Task: estimate the DFT-LDA result for the (11-20) surface of Rb2YScS4 in P-3m1 (7.8 Å film).
Answer: ionization energy 4.52 eV

Q: What does r2SCAN meta-GGA give for a thin (100)-oriented layer of AgBS2 (roughly 13 angstroms thick, using the ordered phase's crystallographic axes, outermost sulfur atoms replaced by tellurium)?
A: The ionization energy is 5.32 eV.

Task: estimate the HISS result for a sheet of CoTeMoO6 in P21212 (1 layer) (remark: not the ground state).
Answer: ionization energy 8.82 eV

Q: What does HSE06+D3(BJ) give for an ultrathin sheet of ordered Hf0.6Ti0.4S0.8Se1.2 in Cm (layer count 2)?
A: The ionization energy is 6.02 eV.

Task: estimate the vdW-DF2 result for the (11-20) surface plane of BeHgZn2S4 in R3m (t_film = 3.8 Å).
Answer: ionization energy 6.52 eV

Task: estimate the r2SCAN meta-GGA result for the (11-20) surface plane of CaZnOS in P63mc (t_film = 3.7 Å).
Answer: ionization energy 5.63 eV

Q: What does r²SCAN+SOC give for the (100) surface plane of SnGe4C in I-4m2 (d_slab = 5.7 Å, hydrogen termination)?
A: The ionization energy is 3.98 eV.

Q: What does SCAN+rVV10 give for the (100) surface plane of ordered In0.4Al0.6Sb in Imm2 (t_film = 8.9 Å)?
A: The ionization energy is 4.97 eV.

Q: What does r²SCAN+D3(BJ)-ATM give for the (101) surface of Cs2TeCl4I2 in I4/mmm (6.3 Å film)?
A: The ionization energy is 6.00 eV.

Task: estimate the r2SCAN meta-GGA result for the (100) surface plane of ordered Cd0.2Hg0.4Zn0.4Se in Imm2 (t_film = 6.2 Å).
Answer: ionization energy 5.42 eV

Q: What does HSE06 hybrid DFT give for an ultrathin sheet of VPt3S4Se4 (remark: doubtful)?
A: The ionization energy is 6.14 eV.

Task: estimate the HSE06 hybrid DFT result for the (001) surface of AuInTe2 in I-42m (13.8 Å film).
Answer: ionization energy 6.03 eV

Task: estimate the HSE06 hybrid DFT result for a neutral Te vacancy (3-fold site) in a sheet of Sb2Te5 (35-atom cell) (remark: doubtful).
Answer: ionization energy 4.95 eV

Task: estimate the HISS+SOC result for the (010) surface plane of Be2ZnTe3 in Cc (t_film = 6.1 Å).
Answer: ionization energy 5.95 eV

Task: estimate the HSE03 result for the (110) surface plane of BaBiBO4 in C2/m (t_film = 9.5 Å).
Answer: ionization energy 5.94 eV

Task: estimate the r2SCAN meta-GGA result for the (100) surface plane of Rb2AuCuTe2 in C2/m (t_film = 8.0 Å).
Answer: ionization energy 3.59 eV